## H_i in a melt-quenched a-InGaZnO4 model, dT/dt = -3 K/ps during the quench, average over samples, Fermi energy at the conduction band bottom, with respect to ½H2
DD-PBE0 results
remark: a learned potential made the glass; the activation energy is too high, to judge by measurements
formation energy of the most stable site plus percolation barrier for migration, charge +1: 0.76 eV

## hydrogen interstitial defect in amorphous In-Ga-Zn oxide of metal composition In:Ga:Zn = 2:1:1, average over samples, Fermi energy at the conduction band bottom, with respect to ½H2
HISS results
remark: a learned potential made the glass; the activation energy is too high, to judge by measurements
formation energy of the most stable site plus percolation barrier for migration, charge +1: 0.52 eV